formula	symmetry	case	method	remark	substitution energy [eV]
V2WMoSi8	P2/m	Hf substituting for V (site 2 of 2), 1 in 4	r²SCAN+SOC	-	0.83
orthorhombic La2Rh4ZnGe3	C222, orthorhombic	Sn_Ge defect (4-fold site), 1/9 substitution	rev-vdW-DF2	doubtful: it includes the strain energy of another functional's geometry	0.46
orthorhombic Mo3VS6Se2	Imm2, orthorhombic	As_Se defect, 1/4 substitution	HSE06+D3(BJ)	-	1.75
tetragonal Ag2CuAlSe4	I-4, tetragonal	Mg_Cu defect, 1/4 substitution	SevenNet-0 (machine-learned potential)	-	-2.19
tetragonal SrIn6Ga2	P4/mmm, tetragonal	Pb_Ga defect, 1/8 substitution	HSE06	-	0.40
FeSi-type PtAl	-	Ag_Pt defect, 1/16 substitution	r²SCAN+SOC	-	1.71
Si7CGe6	R3	Al substituting for Si (site 2 of 3), 1 in 14	PBEsol	-	0.23
cubic Mg3Au4Sn	Im-3m, cubic	Ga_Sn defect, 1/4 substitution	r2SCAN	-	-0.56
orthorhombic NaCaVO4	Cmcm, orthorhombic	Ti_V defect, 1/4 substitution	r2SCAN	-	1.61
damiaoite (PtIn2)	-	Cd_In defect, 1/16 substitution	PET-MAD-S 1.6 (machine-learned potential)	-	0.40
HfZrAsP	P-3m1	Y substituting for Hf, 1 in 8	r2SCAN	-	-0.50
monoclinic ordered W0.25Mo0.75Se1.5Te0.5	Cm, monoclinic	P_Se defect (site 1 of 3), 1/12 substitution	r²SCAN+rVV10	-	1.26
rhombohedral Mg5ZnO6	R32, rhombohedral	Cd_Zn defect, 1/4 substitution	PBEsol	-	1.21
hexagonal Ti4CuGaN2	P-6m2, hexagonal	Mn_Cu defect, 1/4 substitution	optB86b-vdW	doubtful: it includes the strain energy of another functional's geometry	0.46
trigonal Si3GeSn2	P3m1, trigonal	Al_Si defect (site 5 of 6), 1/18 substitution	LDA	doubtful: it includes the strain energy of another functional's geometry	0.26
tetragonal ytterbium nickel borocarbide	I4/mmm, tetragonal	P_C defect, 1/5 substitution	OFR2	doubtful: it includes the strain energy of another functional's geometry	1.10